First-principles data

Task: estimate the HSE06 result for scheelite-type SrMoO4 (I41/a).
Answer: calculated lowest direct bandgap 5.24 eV and calculated band gap with SOC 5.23 eV

Q: What does HSE06 give for ZrGe2O6 (P-31m)?
A: The smallest vertical energy difference, up to 5 eV, between the electron band and the next band near the conduction band edge in HSE06 is 0.03 eV.

Q: What does r2SCAN give for a (201)-oriented surface of V6RhCu (Pm-3)?
A: The surface formation energy is 2.98 J m-2.

Q: What does r2SCAN+rVV10 give for ordered CdTe0.75Se0.25 (Pmm2)?
A: The shear modulus G is 14 GPa and the E-modulus is 37 GPa.

Task: estimate the HSE06 result for stannite Ag2CdGeSe4.
Answer: n-type Fermi surface complexity factor N_v*K* from HSE06 0.9, effective mass m* of electrons along the axis of smallest mass from the HSE06 hybrid functional 0.11 m_0, HSE06 electron effective mass along the heaviest direction 0.12 m_0, minimum vertical separation between the two lowest conduction bands near the CBM (HSE06) 2.13 eV, assured N_v*K* for electrons (HSE06) 0.9 and assured electron DOS mass m_de calculated with the HSE06 hybrid functional 0.10 m_0

Q: What does HSE06 give for SiSe (C2/m)?
A: The calculated E_g is 0.45 eV.

Task: estimate the r2SCAN+rVV10 result for ZnInAlS4 (I-4).
Answer: calculated E_g 2.70 eV

Task: estimate the r2SCAN result for CuIn2AsTe2 (I-4m2).
Answer: thermal-conductivity-weighted median phonon mean free path at room temperature from r2SCAN BTE calculations 115.0 nm, τ_4ph⁻¹/τ_tot⁻¹ for heat-carrying modes (r2SCAN-BTE, T = 300 K) 16.6 % and relative increase in r²SCAN κ_lat at room temperature on removing phonon-isotope scattering 1.05 %

Task: estimate the Boltzmann equation in r2SCAN result for Li3MoO4 (Pmmn) (remark: without scattering by electrons or spins).
Answer: κ_ph anisotropy ratio (max/min, 300 K, r2SCAN-BTE) 3.56, minimum over directions of the lattice thermal conductivity κ_l at room temperature from r2SCAN Boltzmann transport 5.69 W m⁻¹ K⁻¹ and Tr(κ_L)/3 (r2SCAN, T = 300 K) 11.08 W m⁻¹ K⁻¹

Task: estimate the optB86b-vdW result for Y6C2N (C2/m).
Answer: atomic volume 21.8 Å³/atom

Q: What does Boltzmann equation in r2SCAN give for MgZn2O3 (Cmc2_1)?
A: The wave-like tunneling fraction of the lattice thermal conductivity at room temperature from the Boltzmann transport equation with r2SCAN is 0.79 %, the κ_ph anisotropy ratio (max/min, 300 K, r2SCAN-BTE) is 1.25, the minimum over directions of the lattice thermal conductivity κ_l at room temperature from r2SCAN Boltzmann transport is 23.73 W m⁻¹ K⁻¹, the average phonon broadening relative to mode frequency at room temperature from the BTE with the r2SCAN functional is 0.94 % and the BTE-calculated mean phonon thermal conductivity κ_ph at room temperature using the r²SCAN functional is 26.00 W m⁻¹ K⁻¹.

Task: estimate the r2SCAN+rVV10 result for Sr(SCN)2 (C2/c).
Answer: magnetization M 0.00 Bohr magnetons per atom

Q: What does r2SCAN give for a (10-10)-oriented surface of LaMg4Cu (P-62m)?
A: The surface formation energy is 0.95 J m-2.

Q: What does HSEsol give for M'-LuTaO4 (P2/c)?
A: The calculated lowest direct bandgap is 6.11 eV, the calculated band gap with SOC is 5.71 eV, the density is 10.00 g/cm^3 and the formation energy with respect to competing phases is -64 meV per atom.
As measured, LuTaO4 (phase not stated) has a density of 9.75 g/cm³.

Q: What does r2SCAN+rVV10 give for α-BaZn2As2 (Pnma)?
A: The density is 6.09 g/cm^3, the formation energy with respect to competing phases is -121 meV per atom and the E_coh per atom is 3.18 eV per atom.

Task: estimate the r2SCAN+rVV10 result for a (110)-oriented surface of Tl2HgSnS4 (I-42m) (remark: may be polar).
Answer: surface formation energy 0.72 J m-2